Computed values

compound, space group, case, theory, result
ordered Cd₀.₂Zn₀.₈Te, "Cm, No. 8", "neutral Te vacancy defect (v_Te) (site 2 of 5), calculated in a cell of 30 atoms", DD-r2SCANH, computed widest gap in the density of states around EF 2.405 eV; computed E_gap (HOMO-LUMO) 2.405 eV
MnCo5Ga4, P4/mmm, -, MACE-MPA-0 (machine-learned potential), formation energy -0.26 eV atom⁻¹
Ag6InSb, Pmm2, "neutral Ag vacancy (site 2 of 4), 32-atom cell, from the pure elements", r²SCAN, ΔEf 0.32 eV
LaYGaAl, "F4̄3m, No. 216", "neutral Y vacancy defect (v_Y), calculated in a cell of 32 atoms", PBEsol, electronic density of states near the Fermi level (within about 0.4 eV) 0.589 states/eV per atom